Calculated properties

According to DFT (r2SCAN), tetragonal NbRu$_3$ (I4/mmm) has a formation energy per atom of -0.09 eV atom⁻¹.
According to optB88-vdW, Ag8In2Ga (C2/m) (remark: doubtful: it includes the strain energy of another functional's geometry) has a formation energy per atom of 0.01 eV atom⁻¹.
At the hybrid DFT (HSE06) level, monoclinic Ga$_4$N$_3$As (Cm) (remark: doubtful: it includes the strain energy of another functional's geometry) shows a formation energy per atom of -0.20 eV atom⁻¹.
According to DFT (r2SCAN), tetragonal MnSn$_4$TeSe$_4$ (I4/m) has a formation energy per atom of -0.44 eV atom⁻¹.
At the DFT (r2SCAN) level, tetragonal Co$_2$PdAl$_3$ (P4/mmm) shows a formation energy per atom of -0.64 eV atom⁻¹.
According to DFT-LDA, ilmenite zinc tin trioxide (remark: doubtful: it includes the strain energy of another functional's geometry) has a formation energy per atom of -1.72 eV atom⁻¹.
According to rev-vdW-DF2, Rh3Ga2S2 (R-3m) has a formation energy per atom of -0.55 eV atom⁻¹.
According to PET-OMat-S (machine-learned potential), ZrTiGe (I4/mmm) has a formation energy per atom of -0.74 eV atom⁻¹.
At the DFT-LDA level, SrGeSe3 (C2/m) (remark: doubtful: it includes the strain energy of another functional's geometry) shows a formation energy per atom of -0.90 eV atom⁻¹.
At the AM05 level, orthorhombic Mn$_4$VPtC$_2$ (Immm) (remark: doubtful: it includes the strain energy of another functional's geometry) shows a formation energy per atom of -0.27 eV atom⁻¹.
At the BEEF-vdW level, CoCu2Al (C2/m) (remark: doubtful: it includes the strain energy of another functional's geometry) shows a formation energy per atom of -0.11 eV atom⁻¹.
At the BEEF-vdW level, 6H-barium ruthenium trioxide (P6$_3$/mmc) (remark: doubtful: it includes the strain energy of another functional's geometry) shows a formation energy per atom of -1.85 eV atom⁻¹.
At the DFT (PBEsol) level, trigonal Nb$_3$V$_4$Sn$_2$ (P$\bar{3}$m1) shows a formation energy per atom of -0.08 eV atom⁻¹.
At the hybrid DFT (HSE06) level, monoclinic Cs$_2$SrZn$_2$Se$_4$ (C2/m) shows a formation energy per atom of -1.35 eV atom⁻¹.
At the optB88-vdW level, monoclinic Au$_4$Ag$_3$In$_2$ (C2/m) (remark: doubtful: it includes the strain energy of another functional's geometry) shows a formation energy per atom of -0.10 eV atom⁻¹.
According to r²SCAN+SOC, hexagonal VMoIr$_6$ (P$\bar{6}$m2) has a formation energy per atom of -0.45 eV atom⁻¹.
At the r²SCAN+SOC level, rhombohedral ZrTi$_6$Ge$_4$ (R$\bar{3}$m) (remark: doubtful: it includes the strain energy of another functional's geometry) shows a formation energy per atom of -0.66 eV atom⁻¹.
At the DFT (r2SCAN) level, tetragonal Co$_8$In (I4/mmm) shows a formation energy per atom of 0.07 eV atom⁻¹.
At the DFT (r2SCAN) level, Pt3NiAl4 (P4/mmm) shows a formation energy per atom of -0.91 eV atom⁻¹.
According to optPBE-vdW, hexagonal CmCl$_3$ (P6$_3$/m) (remark: doubtful: it includes the strain energy of another functional's geometry) has a formation energy per atom of -2.42 eV atom⁻¹.
According to r²SCAN+SOC, Hf5NbRh4 (P4/mmm) (remark: doubtful: it includes the strain energy of another functional's geometry) has a formation energy per atom of -0.73 eV atom⁻¹.
At the DFT (PBEsol) level, rhombohedral Ni$_6$Co$_2$CuIn$_6$ (R$\bar{3}$) shows a formation energy per atom of 0.03 eV atom⁻¹.
According to OFR2, monoclinic Cs$_2$Ga$_2$As$_2$O (C2/m) has a formation energy per atom of -0.92 eV atom⁻¹.
According to PET-OMAD-S (machine-learned potential), monoclinic Y$_2$Pt$_2$In$_3$ (C2/m) has a formation energy per atom of -0.82 eV atom⁻¹.